Computed values

Q: What does r²SCAN+rVV10 give for TaSbO4 in Pnna?
A: The calculated density is 7.53 g/cc, the E_hull (compound itself excluded from the hull) is -37 meV atom⁻¹ and the atomisation energy per atom is 6.22 eV per atom.
As measured, TaSbO4 (stibiotantalite, Pna21) has a density of 7.53 g/cm³.

Task: estimate the DFT-r2SCAN result for PdAsSe in P213.
Answer: E_f -0.38 eV per atom

Q: What does r²SCAN, from the optical spectrum give for ThAuSi in P-6m2?
A: The plasma frequency of the Drude term is 3.47 eV.

Task: estimate the DFT-r2SCAN result for Pt2NiGe in P4/mmm.
Answer: compression modulus 223 GPa

Task: estimate the r²SCAN+rVV10 result for chalcopyrite magnesium germanium arsenide.
Answer: κ_L along the highest-κ direction at 300 K (r2SCAN, BTE) 15.92 W/mK

Task: estimate the Boltzmann equation in r²SCAN+rVV10 result for Cu3InTe4 in P-4m2.
Answer: relative coherence contribution to the lattice thermal conductivity at 300 K (BTE, r2SCAN) 1.08 % and mean phonon Γ/ω at 300 K (r2SCAN BTE) 1.41 %

Q: What does r²SCAN+U give for CsMnVF6 in Imma?
A: The E_f is -3.15 eV per atom.

Task: estimate the Boltzmann equation in the hybrid HSE06 result for V2O3F in Cmcm.
Answer: fraction of the lattice thermal conductivity due to wave-like tunneling at 300 K with the HSE06 hybrid functional 3.54 % and mean phonon Γ/ω (HSE06, 300 K) 1.0 %

Task: estimate the DFT-HSE06 result for ZnAl2GeN4 in Pmn2_1.
Answer: calculated bandgap 4.46 eV

Q: What does a fit to the RPA's screening (on r²SCAN's bands) give for Na2ZrS3 in C2/m?
A: The reciprocal screening length is 1.22 Å⁻¹.

Q: What does DFT-r2SCAN give for Li2Ni3Zn4(10-13) surface in P-3m1 (no spin)?
A: The workfunction is 4.17 eV.

Q: What does DFT-r2SCAN give for ordered Sr1.5Ca0.5NCl(201) surface in Cm?
A: The γ_surf is 0.53 J/m².

Task: estimate the r²SCAN+rVV10 result for Li2PbGeS4 in I-42m.
Answer: magnetization M 0.00 μB per atom

Q: What does DFT-r2SCAN give for CdBe3Te4 in P-43m?
A: The cell volume per atom is 25.6 Å³ per atom.

Q: What does HSE06 with independent particles give for molybdenum trifluoride in R-3c?
A: The constringence from HSE06 hybrid-functional bands is 37.7, the ε_∞ (HSE06-IPA) is 2.58 and the HSE06 absorption coefficient at 193 nm is 6.37 per μm.

Q: What does DFT-r2SCAN give for Mg2InN in Cmcm?
A: The magnetization M is 0.00 μB per atom.